Simulation summary

## adsorbed CHNCH on Si-terminated tetragonal MoSi₂(112)
rev-vdW-DF2 results
remark: the surface itself rearranges
closest C(ads)–Si(surf) contact: 1.85 Å
closest N(ads)–Si(surf) contact: 1.88 Å
internal C-H bond length of the adsorbate: 1.09 Å
max. C-N bond length (adsorbate): 1.39 Å